Simulation summary

r²SCAN predicts that rubidium copper antimonide (Rb5CuSb2) (space group R-3m, #166) has a lowest optical-branch frequency at the BZ center (negative for an imaginary mode) of 32.94 cm-1.